First-principles data

- Ni5Pt3 (#123), (110) surface, slab thickness = 5.6 Å: r2SCAN work function 5.18 eV
- CrHf2N3 (#71), (001) surface, slab thickness = 9.2 Å: PBEsol work function 3.52 eV
- Ge3La2Mg6 (#189), (10-10) surface, slab thickness = 21.3 Å: HSE06 work function 3.73 eV
- NbS6Sn2, neutral vacant S site (Va(S)) (next to 1 Nb and 2 Sn) in a sheet, supercell size: 27 atoms: HSE06 (remark: doubtful) work function 5.52 eV
- IrNb5Rh4 (#123), (101) surface, slab thickness = 8.4 Å: PBEsol work function 4.24 eV
- AlGa4La5 (#123), (101) surface, slab thickness = 14.6 Å: r2SCAN work function 3.22 eV
- AsAuSn (#5), (100) surface, slab thickness = 10.0 Å: HISS work function 5.14 eV
- Au2InNi (#139), (100) surface, slab thickness = 8.1 Å: HSE06 work function 4.60 eV
- Bi2PTi6, (10-10) thin film, thickness: approx. 12 Å, indexing: ordered cell, substitution: Sc for outermost Ti: HSE06 (remark: doubtful) work function 3.52 eV
- BaCaSb (#129), (100) surface, slab thickness = 12.3 Å: PBEsol work function 2.70 eV
- MoPd3 (#166), (11-20) surface, slab thickness = 4.1 Å: vdW-DF-cx work function 4.50 eV
- AgZr4 (#139), (001) surface, slab thickness = 10.6 Å: HSE06 work function 3.97 eV
- CoNi2Sn4 (C2/m), (001) surface, 15.0 Å film: mBEEF work function 4.26 eV
- C3Si2W (#44), (100) surface, slab thickness = 6.1 Å: optB88-vdW work function 4.96 eV
- As2CuZr6 (#189), (10-10) surface, slab thickness = 19.2 Å: PBEsol work function 3.72 eV
- La6NS2Se3 (#12), (010) surface, slab thickness = 18.4 Å: r2SCAN work function 2.51 eV